Simulation summary

HSE06 predicts that the (11$\bar{2}$0) surface of AlC$_2$GaTa$_4$ (space group P$\bar{6}$m2) (7.7 Å thick) (remark: doubtful: it includes the strain energy of another functional's geometry) has a surface formation energy of 3.0 J m-2.
HSE06 gives the (010) surface of Bi$_2$CsPb$_2$Rb (space group Imm2) (10.5 Å thick) a surface formation energy of 0.1 J m-2.
HSE06 predicts that the (100) surface of Al$_6$P$_5$Sb (space group C2) (5.9 Å thick) has a surface formation energy of 1.0 J m-2.
HSE12 predicts that the (10$\bar{1}$0) surface of Al$_3$Nb$_2$Rh (space group P6$_3$/mmc) (13.5 Å thick) (remark: doubtful: it includes the strain energy of another functional's geometry) has a surface formation energy of 2.0 J m-2.
r2SCAN+rVV10 gives the (010) surface of LiMnF4 (space group P21/c) (9.3 Å film) a surface formation energy of 0.6 J m-2.
AM05 gives the (100) surface of WPt3 (space group Pmmn) (9.1 Å film) (remark: doubtful: it includes the strain energy of another functional's geometry) a surface formation energy of 2.4 J m-2.
r²SCAN predicts that the (11$\bar{2}$0) surface of Co$_2$Ni$_3$Pd$_2$ (space group R3m) (6.4 Å thick) has a surface formation energy of 1.9 J m-2.
MACE-MPA-0 (machine-learned potential) gives the (010) surface of Co$_4$GaY$_4$ (space group C2/m) (8.0 Å thick) a surface formation energy of 1.2 J m-2.
MS-PBEl predicts that the (010) surface of AgLa$_2$Si$_2$ (space group C2/m) (8.9 Å thick) (remark: doubtful: it includes the strain energy of another functional's geometry) has a surface formation energy of 1.2 J m-2.
AM05 predicts that the (110) surface of CuTa (space group P4/nmm) (7.9 Å thick) (remark: doubtful: it includes the strain energy of another functional's geometry) has a surface formation energy of 2.6 J m-2.
PBEsol predicts that the (100) surface of AlCuNb (space group I4mm) (7.2 Å thick) has a surface formation energy of 2.4 J m-2.
HSE06 predicts that the (101) surface of Au$_4$Rh (space group I4/m) (10.2 Å thick) (remark: doubtful: it includes the strain energy of another functional's geometry) has a surface formation energy of 1.3 J m-2.
HSE06 gives the (110) surface of BeCN$_2$ (space group I$\bar{4}$2d) (5.4 Å thick) a surface formation energy of 0.2 J m-2.
PBEsol gives the (010) surface of orthorhombic AgGaS$_2$ (7.9 Å thick) a surface formation energy of 0.4 J m-2.
PBEsol predicts that the (001) surface of BiPt$_2$Sn (space group Pmmn) (14.8 Å thick) has a surface formation energy of 0.6 J m-2.
SevenNet-l3i5 (machine-learned potential) gives the (010) surface of AlGa$_4$P$_4$Sb (space group Cm) (7.9 Å thick) a surface formation energy of 0.6 J m-2.